Crystal, Space group, Case, Theory, Remark, Result
stannite Cu2HgSiTe4, I-42m, P on Si's site, HSE, -, transition level below conduction band (+1/0) 0.29 eV
fergusonite lanthanum niobate, -, "fluorine substituting for oxygen (F_O), frac. coords [0.15, 0.29, 0.66], Wyckoff symbol 8f", r2SCAN with HSE06 band edges, -, transition level below conduction band (+1/0) 0.99 eV; transition level below conduction band (0/-1) 0.56 eV
coesite (silica), -, "iron substituting for silicon (Fe_Si), frac. coords [0.22, 0.41, 0.46], Wyckoff symbol 8f", r2SCAN with HSE06 band edges, -, transition level below conduction band (-1/-2) 0.59 eV
Lu2WO6, #19, "fluorine substituting for oxygen (F_O), at (0.09, 0.84, 0.03), Wyckoff 4a", r2SCAN with HSE06 band edges, further charges may be stable, transition level below conduction band (+1/0) 0.83 eV
α-Ga4GeO8, C2/m, "Ge on Ga's site, site 4i at 0.46 0 0.28", r2SCAN with HSE06 band edges, -, transition level below conduction band (+1/-1) 0.34 eV
barium calcium tungstate, #87, "oxygen vacancy defect (v_O), Wyck. 4e, frac. coords [0, 0, 0.27]", HSE, further charges may be stable, transition level below conduction band (+1/0) 0.39 eV
BiMgVO5, P21/c, Cr on Mg's site, r2SCAN with HSE06 band edges, further charges may be stable, transition level below conduction band (+1/0) 0.73 eV
MgO, Fm-3m, B on Mg's site, r2SCAN with HSE06 band edges, -, transition level below conduction band (0/-1) 0.24 eV
Ba4B2ON4, #64, "cobalt substituting for barium (Co_Ba), frac. coords [0, 0.19, 0.31], Wyckoff symbol 8f", r2SCAN with HSE06 band edges, -, transition level below conduction band (-2/-3) 0.09 eV
SrAs2O6, #162, nickel substituting for arsenic (Ni_As), r2SCAN with HSE06 band edges, -, transition level below conduction band (-2/-3) 0.38 eV
γ-BiB3O6, P21/c, interstitial B, r2SCAN with HSE06 band edges, further charges may be stable, transition level below conduction band (+3/+1) 1.65 eV
lithium tantalate, #62, nickel substituting for lithium (Ni_Li), r2SCAN with HSE06 band edges, further charges may be stable, transition level below conduction band (+1/0) 0.20 eV
wolframite-type indium niobate, -, antisite niobium on the indium sublattice (Nb_In), r2SCAN with HSE06 band edges, -, transition level below conduction band (+2/+1) 1.00 eV; transition level below conduction band (+1/0) 0.60 eV
rhombohedral barium titanate, #160, hydrogen at an interstitial site (H_i), DD-RSH-CAM, further charges may be stable, transition level below conduction band (+1/0) 1.46 eV
La2ScAlO6, P21/c, "O vacancy, site 4e at 0.19 0.01 0.26", r2SCAN with HSE06 band edges, -, transition level below conduction band (-1/-2) 0.24 eV
brannerite cadmium metavanadate, -, molybdenum substituting for vanadium (Mo_V), r2SCAN with HSE06 band edges, further charges may be stable, transition level below conduction band (+1/0) 0.69 eV
Ra2In2O5, #46, interstitial indium (In_i), r2SCAN with HSE06 band edges, further charges may be stable, transition level below conduction band (+3/+1) 0.34 eV
Bi4V2O11, #2, interstitial vanadium, r2SCAN with HSE06 band edges, further charges may be stable, transition level below conduction band (+5/+4) 1.01 eV; transition level above valence band (+4/+3) 2.32 eV; transition level below conduction band (+4/+3) 0.99 eV; transition level above valence band (+3/+1) 2.35 eV; transition level below conduction band (+3/+1) 0.95 eV
MgCdSi2As4, I-4, Cd vacancy, HSE, -, transition level below conduction band (-1/-2) 1.23 eV
Ni2Sc2O7, #227, "nitrogen substituting for oxygen (N_O), frac. coords [0.34, 0.12, 0.12], Wyckoff symbol 48f", r2SCAN with HSE06 band edges, -, transition level below conduction band (0/-1) 0.04 eV
titanium pyroarsenate, #15, hydrogen at an interstitial site (H_i), DD-RSH-CAM, -, transition level below conduction band (+1/0) 1.85 eV
CaBi2O4, C2/m, interstitial Bi, r2SCAN with HSE06 band edges, further charges may be stable, transition level below conduction band (+3/-1) 0.35 eV; transition level below conduction band (-2/-3) 0.13 eV
Zn2WO4, C2/c, "N on O's site, site 8f at 0.15 0.29 0.68", r2SCAN with HSE06 band edges, -, transition level below conduction band (0/-1) 1.85 eV
barium antimonate, #162, hydrogen at an interstitial site (H_i), DD-RSH-CAM, further charges may be stable, transition level below conduction band (0/-1) 0.07 eV